Simulation summary

[HSE06] Li3FeAl2O6 (C2/m): theoretical band gap = 3.84 eV
[HSE06] O6PbTi2 (C2/m): theoretical band gap = 2.37 eV
[HSE06] Hg5OS4 (I-4m2): theoretical band gap = 0.00 eV
[HSE06] La4PtTe3 (Cmmm): theoretical band gap = 0.00 eV
[DD-r2SCANH with spin-orbit coupling] Pb2ZrTiO6 (I4mm): theoretical band gap = 3.55 eV
[DD-r2SCANH with spin-orbit coupling] Mg4S5Zn (R3m): theoretical band gap = 4.85 eV
[r2SCAN+rVV10] laitakarite (Bi4Se3): theoretical band gap = 0.00 eV
[DD-r2SCANH with spin-orbit coupling] stannite-type CdCu2SiTe4: theoretical band gap = 1.05 eV
[r2SCAN] LaPt3Si (P4mm): theoretical band gap = 0.00 eV; vs observed: band gap 0 eV (a metal, no gap)
[HSE06] Ag3AsS4 (Pmn2_1): theoretical band gap = 1.72 eV
[HSE06] Li2SnSe3 (Cc): theoretical band gap = 2.20 eV
[HSE06] Sr2OTe (P4/nmm): theoretical band gap = 1.89 eV
[HSE06] InN2Sc (Pna2_1): theoretical band gap = 3.06 eV
[r2SCAN+D4] Sb2Se (P-3m1): theoretical band gap = 0.00 eV
[HSE06+D3] NaC6O3N3H15Br (P31c): theoretical band gap = 5.79 eV
[r2SCANh] Ba3Lu2O6 (I4/mmm): theoretical band gap = 3.64 eV